## MnIr₂Al₄, film with its surfaces parallel to the (0001) planes, ~13 Å thick, indexed on the ordered crystal's axes, outermost Al replaced by In
hybrid DFT (HSE06) results
DOS within ~0.2 eV of E_F: 0.321 states/eV per atom
spin polarisation of the electronic states near the Fermi level: -41.98 %
highest spin moment of any atom: 3.938 μB

## Au2Cu3Al2, (001) film, about 13 Å thick (on the ordered crystal's own axes), with Si for the outermost Al
HISS results
DOS within ~0.2 eV of E_F: 0.324 states/eV per atom

## EuNiSi₂(001) (space group Cmcm), 8.0 Å thick film
hybrid DFT (HSE06) results
remark: not the ground state
DOS within ~0.2 eV of E_F: 0.332 states/eV per atom
spin polarisation of the electronic states near the Fermi level: 9.13 %
highest spin moment of any atom: 6.944 μB

## Ca₅ZnIn₄, film with its surfaces parallel to the (110) planes, roughly 8 Å in thickness, outermost In sites occupied by Tl
hybrid DFT (HSE06) results
DOS within ~0.2 eV of E_F: 0.575 states/eV per atom

## beta-ditantalum nitride(101̄1), 10.0 Å thick film
hybrid DFT (HSE06) results
DOS within ~0.2 eV of E_F: 0.414 states/eV per atom

## Sc₂In₂S(112̄0) (space group R3̄m), 3.5 Å thick film
r2SCAN+SOC results
DOS within ~0.2 eV of E_F: 1.128 states/eV per atom

## Ti3Cu4Ge2 (space group P-62m), (10-10) surface, 10.6 Å film
HISS results
DOS within ~0.2 eV of E_F: 0.351 states/eV per atom

## MgScGa(101̄0) (space group P6₃/mmc), 4.1 Å thick film
hybrid DFT (HSE06) results
DOS within ~0.2 eV of E_F: 0.797 states/eV per atom

## RuFeSi(100) (space group Cmcm), 7.6 Å thick film
DFT-PBEsol results
DOS within ~0.2 eV of E_F: 0.962 states/eV per atom
spin polarisation of the electronic states near the Fermi level: -34.70 %
highest spin moment of any atom: 2.393 μB

## Co2PtSi2 (space group P4/mbm), (100) surface, 16.5 Å film
r2SCAN-L results
remark: doubtful: a missing or small moment may come from starting with too little spin, or none
DOS within ~0.2 eV of E_F: 0.704 states/eV per atom

## HfRhPtIn (space group I-4m2)
HSEsol+SOC results
DOS within ~0.2 eV of E_F: 0.139 states/eV per atom

## AuAgIn (space group I4mm)
optB86b-vdW results
DOS within ~0.2 eV of E_F: 0.305 states/eV per atom
average electron speed at the Fermi level: 11.41 10⁵ m/s